We ran HSE06-D3(BJ)//r2SCAN+rVV10 with a CCSD(T) cluster correction on the etch step (*Si)(*SiF)2SiF + F2(g) → (*Si)(*SiF)SiF2 + *SiF2 (F2 breaking the Si-Si chain bond) on Si(110) with a monolayer of F (one on each outermost Si atom) (1.25 nm² cell) (remark: r2SCAN+rVV10 missed its lab check on barriers; a lower path may exist; for an etchant aimed at that atom, though a free one may go elsewhere; the molecule's second half may instead land elsewhere or escape) and found that its reverse activation energy is 7.30 eV.

We ran DD-r2SCAN on the Y_Zr–Va_O pair in HfZrO4 (hafnium zirconate) [Pc] (on the O site with 1 Hf + 2 Zr neighbours at a mean 2.11 Å, net spin 1 μB at charge +2 and 0 μB at charge +1) (remark: the host also self-traps holes; from an extrapolated curve; such barriers missed their lab check, and real ones can be far lower) and found that its classical thermal barrier for hole capture from the 1D configuration-coordinate model, starting charge state +1 is 0.04 eV and its Marcus-theory energy barrier to hole capture, initial charge +1 is 0.05 eV.

When the reaction NH3(g) + C2H5* → NH2* + C2H6(g) (exchange with a surface group; the molecule's H atom bonds to the surface group's C atom, and the rest of the molecule stays on the surface) at a surface In atom on otherwise clean (11-20)-oriented InN surface (a neighbouring N bears H, 1.40 nm² cell) is calculated with r2SCAN+rVV10, the ZPE shift of the forward reaction barrier, from the adsorbed state is -0.17 eV, the zero-point vibrational energy (ZPVE) correction to the TS energy, relative to the separated reactants is -0.06 eV, the ΔZPE_ads before reaction is 0.11 eV and the ZPE(separated products) − ZPE(separated reactants) is 0.03 eV.

When the reaction SiH4(g) + Cl* → SiH3* + HCl(g) (exchange with a surface group; the two bonds swap partners) at a surface Ge atom on Ge(110)-Cl surface (1.36 nm² cell) is calculated with r2SCAN+rVV10 (remark: includes the strain of a crowded layer), the ZPE shift of the forward reaction barrier, from the adsorbed state is -0.05 eV, the zero-point vibrational energy (ZPVE) correction to the TS energy, relative to the separated reactants is -0.03 eV, the ΔZPE_ads before reaction is 0.02 eV and the ZPE(separated products) − ZPE(separated reactants) is 0.00 eV.

When interstitial O in monoclinic ZrO2 [P21/c] (net spin 1 μB at charge +1 and 0 μB at charge 0) is calculated with r²SCAN (remark: one charge is never the lowest (negative U); the host also self-traps holes; such energies were too low in their lab check), the Franck-Condon photoionization energy for hole release from charge +1 is 1.93 eV.

We ran G0W0@ωB97X-D3(BJ)//ωB97X-D3(BJ) on gaseous BCl2(OMe) (name: dichloro(methoxy)borane) (remark: not checked against measurements) and found that its ionization energy of occupied level 12, counted from the highest, degenerate levels grouped is 23.7 eV, its ionization energy of occupied level 13, counted from the highest, degenerate levels grouped is 25.5 eV, its ionization energy of occupied level 14, counted from the highest, degenerate levels grouped is 26.2 eV and its ionization energy of occupied level 15, counted from the highest, degenerate levels grouped is 32.8 eV.

We ran GGA-PBEsol on zinc as a solute on the (111) face of Cu (copper) [Fm-3m] (unreconstructed, with the B step (close-packed, with a triangular microfacet), on the vicinal (332) surface with terraces 11.7 Å wide, one Zn per 7.6 Å of step, with Zn in place of a top-layer Cu atom at the step's foot) and found that its Δz above the unrelaxed step-edge atoms is -2.03 Å, its lateral position relative to the bulk-terminated step edge (lower-terrace side positive) is 0.82 Å and its nearest Zn–Cu separation is 2.48 Å.

We ran HISS on interstitial O in amorphous InGaZnO4 (at a site where it rests at charge 0 as a peroxide ion, with O bonded to Ga at 1.87 Å, Zn at 2.24 Å, and O bonded to Zn at 2.02 Å, Zn at 2.17 Å, In at 2.31 Å, Fermi level at the conduction band minimum, against ½O2) (remark: a learned potential made the glass; not checked against measurements, and a related check on crystals missed; a single hole may be bound too weakly; one site in one model) and found that its defect formation energy E^f[X^q] for q = -1 is -0.01 eV.

We ran HSE06 on r2SCAN geometries on an O atom (bonded to 2 In and 2 Zn; 2.55 Å from the defect) at interstitial H (charge +1; as a hydroxyl; nearest metals Zn at 2.3 Å, Zn at 2.4 Å, Zn at 2.5 Å, Zn at 2.6 Å and In at 2.8 Å) in amorphous In-Ga-Zn oxide (In:Ga:Zn = 1:3:6) (remark: such values missed their lab check; a learned potential made the glass; includes a lasting rearrangement of the glass) and found that its ¹⁷O quadrupole coupling constant (C_Q) is 2.34 MHz.

We ran PBE0-D3(BJ)/SMD//B3LYP-D4 on Si-Si bond oxidation by H2SO5 in water (silicon cluster model Si(SiH3)2F-SiH3) (3 further explicit waters, etchant at 1 mol/L, its parts already together, an alternative to the lowest path found, one-step oxidation) (remark: this method missed its lab check) and found that its activation free energy at 25 °C (largest rise from the reactants or any earlier minimum) is 97.6 kJ/mol.

We ran HISS on an O vacancy in the near-interface region of SiO2 on polar-face Al0.25Ga0.75N (2.7 Å into the amorphous SiO2 from interface 2, the N face, (000-1), of Al0.25Ga0.75N against SiO2, at a site bonded to 2 Si) (remark: one site in one model; a metastable level in HSE06; not converged with the cell's size; the same calculation in HSE06 missed its lab check) and found that its defect transition level (+1/0) above EV of Al0.25Ga0.75N is 3.09 eV.

When an O atom (bonded to 3 Ga; 2.44 Å from the defect) at interstitial H (charge -1; as a hydroxyl; nearest metals Ga at 2.4 Å, Ga at 2.5 Å, In at 2.6 Å, Ga at 3.0 Å and Ga at 3.1 Å) in amorphous In-Ga oxide (In:Ga = 1:5) is calculated with r²SCAN (remark: not checked against measurements; a learned potential made the glass; metals trap two of the electrons, and in HSE06 such forms are almost never as stable as charge +1; without the cell's charged background, about 0.2 eV higher per unit of positive charge; with the core hole its sign may differ), the initial-state contribution to the O 1s binding energy shift from the average over O atoms in the defect-free film is 0.54 eV and the initial-state O 1s core-level binding energy shift relative to the same atom in the defect-free structure is -0.40 eV.

We ran r2SCAN+rVV10 on the reaction Si-Si + H2 → Si-H + H-Si of one molecule with one Si-Si bond in glassy SiO_x at x = 1.5 (Si44O66 structural model) (at one 2.34 Å bond picked as typical, with the attacked Si bonded to 2 O and 2 Si, and the leaving Si to 4 Si at angles of 96°, 97° and 104° to the bond, at the transition state) (remark: the glass is a bond-switching model; other bonds change too) and found that its imaginary frequency ν‡ with the rest of the glass network frozen is 612 cm-1, its internuclear distance r(Si–Si), attacked atom to leaving atom is 2.68 Å, its interatomic distance from the attacked Si center to the attacking H of the reacting molecule is 1.76 Å, its distance d(H–H) between the molecule's attacking atom and the atom being transferred is 1.28 Å and its distance between the leaving-group silicon and the transferring hydrogen is 1.68 Å.

When the (101) surface of TiO2 [P42/mnm] (rutile-type structure, 17.4 Å slab, cut between atomic planes 0.97 Å apart, with O outermost on both sides, reconstructed in a cell of 5.46 × 9.19 Å, for the Ti atom 0.95 Å below the outermost atom) is calculated with r²SCAN (remark: may depend on the slab's thickness), the Bader charge is 2.27 e and the nearest Ti–O separation is 1.778 Å.

When the reaction H2O2* → OOH* + H* on Ir(111) precovered with 7.8 CO per nm² (1.03 nm² cell) is calculated with harmonic transition-state theory on optB88-vdW//rev-vdW-DF2 (remark: the same calculation in rev-vdW-DF2 missed its lab check on clean surfaces' barriers; the layer rearranges into a higher form than its reference, and a lower one may exist; an adsorbed state may be short-lived), the 300 °C reverse rate constant per site at unit coverages, log10(k/s⁻¹) is 9.7.

When a C atom (bonded to 3 H and C; 1.4 Å above the adsorbate-free surface's top heavy atom) of intact adsorbed ZnEt2 on HfO2(-111) (monoclinic, fluorinated, F coverage 18.3 nm⁻²) (coverage 0.76 per nm²) is calculated with r2SCAN on r2SCAN+rVV10 geometries (remark: the surface is metastable, as it has a lower form; a bond of the surface opens), the net Bader charge of the carbon atom in the ground state is -0.01 e, the Bader charge of C with the core hole (hole charge included) is -1.09 e and the gain in QTAIM electron population of the adsorbate due to the core hole (exaggerates the charge transfer) is 0.09.

When the reaction Ge-Se + H2O → Ge-OH + H-Se of one molecule with one Ge-Se bond in amorphous GeSe2 network (at one 2.4 Å bond picked for a low product, with the attacked Ge bonded to 4 Se, and the leaving Se to 1 Se and 1 Ge at an angle of 108° to the bond) is calculated with r2SCAN on r2SCAN+rVV10 geometries (remark: the same calculation in r2SCAN+rVV10 missed its lab check on reaction energies; a learned potential made the glass), the reaction energy relative to the gas-phase molecule and the pristine glass (negative = exothermic) is -0.10 eV.

When the reaction Ru(tmm)(CO)3(g) + 6 O2(g) → Ru(s) + 5 CO2(g) + 2 CO(g) + 3 H2O(g) (tmm: trimethylenemethane) is calculated with r2SCAN+rVV10//rev-vdW-DF2 (remark: this method missed its lab check, putting depositions too far uphill), the electronic energy of reaction is -23.59 eV, the reaction free energy at 200 °C with each gas at 1 bar is -25.36 eV, the reaction free energy at 300 °C with each gas at 1 bar is -25.74 eV and the reaction free energy at 400 °C with each gas at 1 bar is -26.13 eV.

When a Ti_Al center in AlSb (aluminium antimonide) [F-43m] (charge -1, 2 unpaired electrons, no free-carrier scattering) is calculated with PBEsol (partly with r2SCAN force constants) + T-matrix and Boltzmann transport (remark: the same calculation in r2SCAN missed its lab check on dopants that give free carriers; the defect's scattering is probably a little low; leaves out scattering by the defect's spin or reorientation), the critical defect density nc for a 10% loss of lattice thermal conductivity (LTC) at 300 K is 7.2e+18 cm⁻³ and the critical defect density nc for a 50% loss of lattice thermal conductivity (LTC) at 300 K is 1.2e+20 cm⁻³.

When an O atom (in CHO2; bonded to C, and to La of the surface; accepting 3 H bonds from O) of reacted HCOOH (split into CHO2 (on La) and H (on O)) on (0001) face of hexagonal-phase La2O3 after hydroxylation, with OH at an areal density of 10.0 nm⁻² (coverage 0.83 per nm²) is calculated with r2SCAN ΔSCF on r2SCAN+rVV10 geometries (remark: its lab check passed, but had no case like this; one of several forms of this termination; the surface is metastable, as it has a lower form; other products may be lower; a little less sure, as it converged slowly), the O 1s binding energy (referenced to the vacuum level of the adsorbate-free surface, calibrated to one measured line) is 535.17 eV.

We ran r²SCAN on an O atom (bonded to 4 In; 2.75 Å from the defect) at an O vacancy holding two H (charge +2; as one H on metal and a hydroxyl; the missing O was bonded to 2 In, 1 Ga and 1 Zn; nearest metals Zn at 2.0 Å, In at 2.2 Å, In at 2.3 Å, Ga at 2.5 Å and In at 3.4 Å) in amorphous In-Ga-Zn-O (In:Ga:Zn = 1:2:1) (remark: such values missed their lab check; a learned potential made the glass) and found that its ¹⁷O quadrupole coupling constant (C_Q) is -2.46 MHz and its electric field gradient asymmetry parameter is 0.61.

When an O atom (bonded to 2 In and 1 Zn; 3.68 Å from the defect) at an O vacancy (charge +2; the missing O was bonded to 1 In and 3 Zn; nearest metals Zn at 1.9 Å, Zn at 2.3 Å, Zn at 2.4 Å, In at 2.5 Å and In at 3.3 Å) in amorphous In-Zn mixed oxide with a molar In-to-Zn ratio of 2:1 is calculated with r²SCAN (remark: not checked against measurements; a learned potential made the glass; without the cell's charged background, about 0.2 eV higher per unit of positive charge; with the core hole its sign may differ), the initial-state contribution to the O 1s binding energy shift from the average over O atoms in the defect-free film is -0.72 eV and the initial-state O 1s core-level binding energy shift relative to the same atom in the defect-free structure is -0.07 eV.

We ran HSE06-D3(BJ)//r2SCAN+rVV10 on the reaction O-H* + Sn(OMe)4 → O-Sn(OMe)3* + MeOH (first ligand exchange) on hydroxylated α-Al2O3(0001) with 15.3 bridging OH per nm² (1.37 nm² cell) (remark: not checked against measurements) and found that its adsorption energy E_ads of the reactant (negative = exothermic) is -2.07 eV, its reaction energy from separated reactants to separated products is -1.40 eV, its final-state energy with the by-product desorbed, referenced to the isolated reactants (best site found) is -2.03 eV, its E(adsorbed products before desorption) − E(separated reactants) is -2.05 eV and its ΔE_des (gaseous product) is 0.65 eV.

We ran HSE06 on r2SCAN geometries on an O atom (bonded to 2 In and 1 Ga; 1.80 Å from the defect) at interstitial H (charge +1; as a hydroxyl; nearest metals In at 2.7 Å, In at 2.7 Å, In at 2.8 Å, Ga at 3.0 Å and Ga at 3.4 Å) in amorphous In-Ga mixed oxide with a molar In-to-Ga ratio of 1:1 (remark: such values missed their lab check; a learned potential made the glass) and found that its ¹⁷O quadrupole coupling constant (C_Q) is 3.48 MHz.